Computed values

We ran transition-state theory on HSE06-D3(BJ)//r2SCAN+rVV10 on the reaction Hf(NEtMe)4 → HfC12H32N4(H)* (in which the surface's O-H bond parts, with what it took from the surface in brackets; Hf(NEtMe)4 = tetrakis(ethylmethylamido)hafnium) at a full inhibitor layer of bis(dimethylamino)dimethylsilane (bound by SiMe2(NMe2)2 + H* → SiC4H12N* + C2H7N; 1.7 per nm²) on amorphous HfO2 with 6.7 OH/nm² (surface cell area 1.19 nm², p = 10 Pa) (remark: not checked against measurements; a product has no bond to the surface, and might desorb; one patch of a glass that a learned potential made; the product can fall back, so it assumes a further step that takes 1 s; with estimated vibrations) and found that its log10(net TOF / s⁻¹) at 150 °C, without competing reactions is -10.9, its log10(net TOF / s⁻¹) at 250 °C, without competing reactions is -12.3 and its log10(net TOF / s⁻¹) at 350 °C, without competing reactions is -13.3.
When the reaction O-H* + Ru(tmm)(CO)3 → O-Ru(CO)3(tmm·H)* (Ru(tmm)(CO)3 = tricarbonyl(trimethylenemethane)ruthenium) at a full inhibitor layer of pyridine (bound by pyridine → C5H4N* + H*; 2.0 per nm²), less one molecule per cell, on amorphous MoO3 with 4.1 OH/nm² (model of the native oxide on Mo) (surface cell area 1.46 nm², p = 10 Pa) is calculated with transition-state theory on optB88-vdW//r2SCAN+rVV10 (remark: not checked against measurements; a structure isn't fully relaxed; from a constrained structure, not a true saddle; one patch of a glass that a learned potential made; the product can fall back, so it assumes a further step that takes 1 s; with estimated vibrations), the log10(net TOF / s⁻¹) at 150 °C, without competing reactions is -1.5, the log10(net TOF / s⁻¹) at 250 °C, without competing reactions is -3.8 and the log10(net TOF / s⁻¹) at 350 °C, without competing reactions is -5.3.
We ran transition-state theory on optB88-vdW//r2SCAN+rVV10 on the reaction Hf(NMe2)4 → Hf(NMe2)3* + NMe2* (Hf(NMe2)4 = tetrakis(dimethylamido)hafnium) at a full inhibitor layer of 1-octanethiol (bound by OctSH → C8H17S* + ½ H2; 6.1 per nm²) on clean W(110) surface (surface cell area 1.48 nm², p = 10 Pa) (remark: not checked against measurements; from a constrained structure, not a true saddle; the final products' energy is unknown; the inhibitors move aside, over an unknown barrier; with estimated vibrations) and found that its log10(net TOF / s⁻¹) at 150 °C, without competing reactions is -190.3, its log10(net TOF / s⁻¹) at 250 °C, without competing reactions is -155.3 and its log10(net TOF / s⁻¹) at 350 °C, without competing reactions is -131.5.
When the reaction Ge-H* + MoO2Cl2 → Ge-Cl* + MoHO2Cl on Si0.5Ge0.5(100)-(2×1) slab with one H adsorbed on each atom of the surface dimers (surface cell area 1.22 nm², p = 10 Pa) is calculated with transition-state theory on optB88-vdW//r2SCAN+rVV10 (remark: r2SCAN+rVV10 missed its lab check on sticking probabilities; one random arrangement of the alloy), the log10(net TOF / s⁻¹) at 150 °C, without competing reactions is -4.2, the log10(net TOF / s⁻¹) at 250 °C, without competing reactions is -3.5, the log10(net TOF / s⁻¹) at 350 °C, without competing reactions is -3.0 and the log10(net TOF / s⁻¹) at 450 °C, without competing reactions is -2.6.
We ran transition-state theory on optB88-vdW//r2SCAN+rVV10 on the reaction C6H15O3Si* → C6H14O3Si + H* at a full inhibitor layer of trimethoxy(propyl)silane (bound by Si(nPr)(OMe)3 → SiC6H15O3* + ½ H2; 1.9 per nm²) on bare Ru(0001) (1.57 nm² cell) (remark: r2SCAN+rVV10 missed its lab check on layers' densities and losses; faster ways of decomposing weren't searched; the loss may only thin the layer) and found that its log10(net TOF / s⁻¹) at 150 °C, without competing reactions is -0.5, its log10(net TOF / s⁻¹) at 250 °C, without competing reactions is 3.7, its log10(net TOF / s⁻¹) at 350 °C, without competing reactions is 6.5 and its log10(net TOF / s⁻¹) at 450 °C, without competing reactions is 8.4.
When the reaction Ru(EtCp)2 → C14H17Ru* + H* (by C-H scission; Ru(EtCp)2 = bis(ethylcyclopentadienyl)ruthenium) on clean Rh(111) surface (surface cell area 0.99 nm², p = 10 Pa) is calculated with transition-state theory on r2SCAN+rVV10 (remark: this method missed its lab check on sticking probabilities; a higher saddle may lie on the way; assumes that the H is carried off; crowded by its periodic images; r2SCAN+rVV10's magnetism here may be an artefact; the adsorbed molecule has a nearly broken bond; with estimated vibrations), the log10(net TOF / s⁻¹) at 150 °C, without competing reactions is 3.9, the log10(net TOF / s⁻¹) at 250 °C, without competing reactions is 4.1, the log10(net TOF / s⁻¹) at 350 °C, without competing reactions is 4.1 and the log10(net TOF / s⁻¹) at 450 °C, without competing reactions is 4.1.
When the reaction Hf(NMe2)4 → C8H23HfN4* + H* (by C-H scission; Hf(NMe2)4 = tetrakis(dimethylamido)hafnium) at a full inhibitor layer of butylphosphonic acid (bound by BuPO3H2 → PC4H10O3* + ½ H2; 4.8 per nm²), less one molecule per cell, on clean Pt(111) surface (surface cell area 1.67 nm², p = 10 Pa) is calculated with transition-state theory on r2SCAN+rVV10 (remark: not checked against measurements; other bonds change too; the reference layer relaxed to a lower form; with estimated vibrations), the log10(net TOF / s⁻¹) at 150 °C, without competing reactions is -11.5, the log10(net TOF / s⁻¹) at 250 °C, without competing reactions is -10.4 and the log10(net TOF / s⁻¹) at 350 °C, without competing reactions is -9.7.
We ran transition-state theory on rev-vdW-DF2//r2SCAN+rVV10 on the reaction Ru(acac)2(CO)2 → Ru(acac)(CO)2* + acac* (Ru(acac)2(CO)2 = bis(acetylacetonato)dicarbonylruthenium) on amorphous TiO2 with 4.1 OH per nm² (1.46 nm² cell, gas at 10 Pa) (remark: this method missed its lab check on sticking probabilities; a lower, reacted state exists; one patch of a glass that a learned potential made; the product can fall back, so it assumes a further step that takes 1 s; the saddle may be that of another motion) and found that its log10(net TOF / s⁻¹) at 150 °C, without competing reactions is -10.4, its log10(net TOF / s⁻¹) at 250 °C, without competing reactions is -11.7, its log10(net TOF / s⁻¹) at 350 °C, without competing reactions is -12.6 and its log10(net TOF / s⁻¹) at 450 °C, without competing reactions is -13.3.
When the reaction Si-H* + MoCl5 → Si-Cl* + MoHCl4 on Si(100)-(2×1):OH,H (one pair per dimer, OH confined to one side of the dimer row) (surface cell area 1.18 nm², p = 10 Pa) is calculated with transition-state theory on r2SCAN+rVV10 (remark: this method missed its lab check on sticking probabilities; a lower path may exist; a lower, reacted state exists; includes a surface proton's move; with estimated vibrations), the log10(net TOF / s⁻¹) at 150 °C, without competing reactions is -0.2, the log10(net TOF / s⁻¹) at 250 °C, without competing reactions is 2.6, the log10(net TOF / s⁻¹) at 350 °C, without competing reactions is 2.8 and the log10(net TOF / s⁻¹) at 450 °C, without competing reactions is 2.4.
When the reaction Ru(tmm)(CO)3 → Ru(tmm)(CO)2* + CO (Ru(tmm)(CO)3 = tricarbonyl(trimethylenemethane)ruthenium) at a full inhibitor layer of (dimethylamino)trimethylsilane (bound by SiMe3(NMe2) + H* → SiC3H9* + C2H7N; 2.5 per nm²) on α-cristobalite SiO2(101) surface with a single-silanol density of 4.9 nm⁻² (surface cell area 1.63 nm², p = 10 Pa) is calculated with transition-state theory on HSE06-D3(BJ)//r2SCAN+rVV10 (remark: not checked against measurements; with estimated vibrations), the log10(net TOF / s⁻¹) at 150 °C, without competing reactions is -26.8, the log10(net TOF / s⁻¹) at 250 °C, without competing reactions is -21.7 and the log10(net TOF / s⁻¹) at 350 °C, without competing reactions is -18.2.
When the reaction [C4H9S]* + HfCl4 → Cl* + [C4H9S]HfCl3 at a full inhibitor layer of butanethiol (bound by BuSH → C4H9S* + ½ H2; 5.6 per nm²) on clean Cu(110) surface (surface cell area 1.08 nm², p = 10 Pa) is calculated with transition-state theory on r2SCAN+rVV10 (remark: not checked against measurements; from a constrained structure, not a true saddle; the top may be a constrained point on the way into the layer; with estimated vibrations), the log10(net TOF / s⁻¹) at 150 °C, without competing reactions is -15.1, the log10(net TOF / s⁻¹) at 250 °C, without competing reactions is -12.3 and the log10(net TOF / s⁻¹) at 350 °C, without competing reactions is -10.4.
We ran transition-state theory on optB88-vdW//r2SCAN+rVV10 on the reaction Hf(NMe2)4 → C8H23HfN4* + H* (by C-H scission; Hf(NMe2)4 = tetrakis(dimethylamido)hafnium) at a full inhibitor layer of butanal (bound by butanal → C4H7O* + H*; 3.8 per nm²), less one molecule per cell, on clean C54-TiSi2(001) surface (surface cell area 1.57 nm², p = 10 Pa) (remark: not checked against measurements; a product has no bond to the surface, and might desorb; assumes that the H is carried off; the inhibitors move aside, over an unknown barrier; the slab has a lower form; with estimated vibrations) and found that its log10(net TOF / s⁻¹) at 150 °C, without competing reactions is -6.3, its log10(net TOF / s⁻¹) at 250 °C, without competing reactions is -6.0 and its log10(net TOF / s⁻¹) at 350 °C, without competing reactions is -6.2.
We ran transition-state theory on optB88-vdW//r2SCAN+rVV10 on the reaction RuCpEt(CO)2 → RuC9H10O2* (in which its C bonds to the surface's N; RuCpEt(CO)2 = dicarbonyl(cyclopentadienyl)(ethyl)ruthenium) on bare TiN(100) slab (surface cell area 1.16 nm², p = 10 Pa) (remark: r2SCAN+rVV10 missed its lab check on sticking probabilities; the product can fall back, so it assumes a further step that takes 1 s; the saddle may be that of another motion) and found that its log10(net TOF / s⁻¹) at 150 °C, without competing reactions is -4.9, its log10(net TOF / s⁻¹) at 250 °C, without competing reactions is -5.1, its log10(net TOF / s⁻¹) at 350 °C, without competing reactions is -6.9 and its log10(net TOF / s⁻¹) at 450 °C, without competing reactions is -8.1.
We ran transition-state theory on HSE06-D3(BJ)//r2SCAN+rVV10 on the reaction MoO2Cl2 → MoO2Cl* + Cl* at a full inhibitor layer of acetylacetone (enol) (bound by Hacac + OH* → C5H7O2* + H2O; 2.8 per nm²) on wurtzite CoO(0001) with 5.7 bridging OH per nm² (a model of native cobalt oxide) (surface cell area 1.40 nm², p = 10 Pa) (remark: not checked against measurements; a lower path may exist; from a constrained structure, not a true saddle; its electronic state is in doubt; the product can fall back, so it assumes a further step that takes 1 s; the top may be a constrained point on the way into the layer; with estimated vibrations) and found that its log10(net TOF / s⁻¹) at 250 °C, without competing reactions is -10.0, its log10(net TOF / s⁻¹) at 400 °C, without competing reactions is -4.8 and its log10(net TOF / s⁻¹) at 550 °C, without competing reactions is -1.4.
When the reaction MoO2(acac)2 → C10H13MoO6* + H* (by C-H scission, with the H going to the surface's N; MoO2(acac)2 = bis(acetylacetonato)dioxomolybdenum) on bare cubic TaN(100), distorted (1.54 nm² cell, gas at 10 Pa) is calculated with transition-state theory on r2SCAN+rVV10 (remark: this method missed its lab check on sticking probabilities; a structure isn't fully relaxed; crowded by its periodic images; other bonds change too; the adsorbed molecule has a nearly broken bond; the ideal slab's distortion is peculiar to this cell; the product can fall back, so it assumes a further step that takes 1 s; with estimated vibrations), the log10(net TOF / s⁻¹) at 150 °C, without competing reactions is -2.7, the log10(net TOF / s⁻¹) at 250 °C, without competing reactions is -2.4, the log10(net TOF / s⁻¹) at 350 °C, without competing reactions is -2.1 and the log10(net TOF / s⁻¹) at 450 °C, without competing reactions is -1.9.
We ran transition-state theory on r2SCAN+rVV10 on the reaction HfCp2Cl2 → C10H9Cl2Hf* + H* (by C-H scission; HfCp2Cl2 = dichlorobis(cyclopentadienyl)hafnium) on bare Co(0001) (0.84 nm² cell, gas at 10 Pa) (remark: this method missed its lab check on sticking probabilities; assumes that the H is carried off; crowded by its periodic images; the adsorbed molecule has a nearly broken bond; with estimated vibrations) and found that its log10(net TOF / s⁻¹) at 150 °C, without competing reactions is 4.0, its log10(net TOF / s⁻¹) at 250 °C, without competing reactions is 4.1, its log10(net TOF / s⁻¹) at 350 °C, without competing reactions is 4.0 and its log10(net TOF / s⁻¹) at 450 °C, without competing reactions is 4.0.